{"formula": "β-Ga2O3", "sg": "C2/m", "case": "C on O's site next to interstitial Li, in its lowest form at each charge", "xc": "DD-r2SCAN", "remark": "its two charges lie on unlike sites or axes; not checked against measurements", "ε(+1/−1) − Ev [eV]": 4.06, "rate of change with pressure of ET − EV for the (+1/-1) level [meV/GPa]": 12, "pressure coefficient of the (+1/-1) transition level relative to the conduction band, as depth below the CBM [meV/GPa]": 33}
{"formula": "an isolated pair of neutral Kr and Hg atoms", "case": "lowest electronic state found, positive if the Hg end is positive", "xc": "scalar-relativistic r2SCAN", "dipole moment function μ(R) at R = 2.4 Å [D]": -2.27, "dipole moment function μ(R) at R = 2.6 Å [D]": -1.69, "dipole moment function μ(R) at R = 2.8 Å [D]": -1.21, "dipole moment function μ(R) at R = 3 Å [D]": -0.84, "dipole moment function μ(R) at R = 3.25 Å [D]": -0.52, "dipole moment function μ(R) at R = 3.5 Å [D]": -0.30}
{"formula": "copper", "sg": "Fm-3m", "case": "interstitial H paired with Ta substituting for Cu, 108-atom host supercell", "xc": "r²SCAN", "Ta–H distance in the lowest-energy configuration found [angstrom]": 1.98}
{"formula": "polar orthorhombic (Pca21) Hf0.5Zr0.5O2 with Si on 6.25% of the cation sites", "case": "(111) film, -1% biaxial strain, one Hf15Zr15Si2O64 SQS", "xc": "r2SCAN+rVV10", "remark": "not checked against measurements", "theoretical bandgap (counting any defect levels) [eV]": 4.6}
{"formula": "Cu monomer on a monolayer of Rh strained pseudomorphically to Ru(0001)", "xc": "transition-state theory on r2SCAN+rVV10", "remark": "not checked against measurements; the added element's arrangement is assumed; only a scale, as the barrier is under 3 kT", "single-path hopping rate in the most favorable direction at 250 °C [s⁻¹]": 1.8e+11, "single-path hopping rate in the most favorable direction at 400 °C [s⁻¹]": 3.1e+11}
{"formula": "sixth transition state in the aqueous cleavage of the Si-N bond of Si(NH2)2F-NHSiH3 (a cluster model of silicon nitride) by HF2⁻", "case": "2 further explicit waters, etchant at 1 mol/L, associative path; at this point: Si-N breaks", "xc": "ωB97M-V/SMD//B3LYP-D4", "WBI(Si–N_leaving)": 0.13, "IAO partial charge of the central Si [e]": 1.89, "intrinsic atomic orbital (IAO) charge of the departing nitrogen [e]": -0.99}
{"formula": "an adlayer of N(CH3)2 on Al/Co-terminated CoAl(110)", "case": "0.91 nm² cell", "xc": "optB88-vdW//rev-vdW-DF2", "remark": "not checked against measurements; a forced packing, past saturation", "integral formation energy per adsorbate at 6.6 nm⁻² coverage, vs. CH4(g), NH3(g) and H2(g) [eV]": 2.24}
{"formula": "CH3N on Ni-terminated δ-Ni2Si(100), axes b < a < c", "xc": "rev-vdW-DF2", "adsorbate net charge from Bader charge analysis [e]": -1.04, "ΔΦ upon adsorption (1 adsorbate per 1.05 nm²) [eV]": -0.36, "harmonic ν_max of the adsorbate [cm⁻¹]": 2991}
{"formula": "low-density a-InGaZnO4 (ρ = 5.53 g/cm³)", "case": "O atom (bonded to 1 In and 2 Ga; 3.79 Å from the defect) at an O vacancy holding two H (charge +2; as one H on metal and a hydroxyl; the missing O was bonded to 1 Ga and 2 Zn; nearest metals Ga at 2.1 Å, Zn at 2.2 Å, Zn at 2.5 Å, Zn at 3.3 Å and Ga at 3.9 Å)", "xc": "r²SCAN", "remark": "such values missed their lab check; a learned potential made the glass", "oxygen-17 quadrupolar coupling C_Q [MHz]": 6.25, "asymmetry parameter of the nuclear quadrupole interaction": 0.32}
{"formula": "dissociative electron capture by gaseous ZrCl4(OH2) to give ZrCl3(OH2) + Cl⁻", "xc": "PBE0-D3(BJ)//ωB97X-D3(BJ)", "remark": "not checked against measurements", "thermochemical onset at 0 K [eV]": 1.19}
{"formula": "SiH3(ads) on C54-TiSi2(111) (Si-term., 17.6 Ti/nm² preadsorbed)", "case": "slab area 1.36 × 10⁻¹⁴ cm² per cell", "xc": "rev-vdW-DF2", "remark": "the program warned about an electronic state; an adsorbed state may be short-lived", "smallest bond length between Si of the adsorbate and Ti of the surface [angstrom]": 2.46, "smallest bond length between H of the adsorbate and Ti of the surface [angstrom]": 2.00, "longest Si-H bond length in the adsorbate [angstrom]": 1.65}
{"formula": "Pt_5 cluster supported on a WS2 monolayer", "case": "energetically best mounded or standing shape", "xc": "r2SCAN+rVV10", "min. d(Pt–Pt), intracluster [angstrom]": 2.54, "min. distance to a surface sulfur atom [angstrom]": 2.16, "Bader charge transfer from the cluster to the support (positive when the cluster loses electrons) [e]": -0.05, "cluster net spin magnetic moment from Hirshfeld analysis [μ_B]": 1.8, "cluster–support adhesion energy, E_adh (gas-phase cluster fixed in the adsorbed geometry as reference, positive for binding) [eV]": 5.25}
{"formula": "a-SiO2 with an OH site density of 4.1 sites/nm²", "case": "bis(ethylcyclopentadienyl)ruthenium adsorbed on a full inhibitor layer of tris(dimethylamino)(methyl)silane (bound by SiMe(NMe2)3 + H* → SiC5H15N2* + C2H7N; 1.4 per nm²), 1.45 nm² of surface per supercell", "xc": "transition-state theory on r2SCAN+rVV10", "remark": "not checked against measurements; one patch of a glass that a learned potential made; the slab has a lower form; with estimated vibrations", "Ea(molecular desorption, 250 °C) in the Arrhenius rate law [eV]": 0.79, "log10 of the desorption prefactor of the molecularly adsorbed species in s⁻¹ at 250 °C": 18.2, "log10 of the first-order rate constant for molecular desorption in s⁻¹ at 150 °C": 8.9, "log10 of the first-order rate constant for molecular desorption in s⁻¹ at 250 °C": 10.7, "log10 of the first-order rate constant for molecular desorption in s⁻¹ at 350 °C": 11.9}
{"formula": "an isolated pair of neutral K and Hf atoms", "case": "lowest electronic state found, relative to the separate atoms", "xc": "scalar-relativistic MP2", "remark": "not checked against measurements; lacks spin-orbit coupling, which matters here", "interaction potential at an internuclear distance of 1 Å [eV]": 141.0, "interaction potential at an internuclear distance of 1.1 Å [eV]": 92.90, "interaction potential at an internuclear distance of 1.2 Å [eV]": 62.81, "interaction potential at an internuclear distance of 1.3 Å [eV]": 43.09, "interaction potential at an internuclear distance of 1.4 Å [eV]": 29.94, "interaction potential at an internuclear distance of 1.5 Å [eV]": 20.77}
{"formula": "electron-induced fragmentation of gas-phase GeI into I⁺, a neutral germanium atom and 2 outgoing electrons", "xc": "B2GP-PLYP-D3(BJ)//ωB97X-D3(BJ)", "remark": "not checked against measurements; an atom's spin-orbit lowering may be too small", "thermochemical onset at 0 K [eV]": 13.18}
{"formula": "single Mo adatom on the bare W termination of WC(0001)", "xc": "r2SCAN+rVV10", "remark": "this method missed its lab check on metal adatoms", "atomic adsorption energy with respect to the isolated atom (negative means binding) [eV]": -4.573}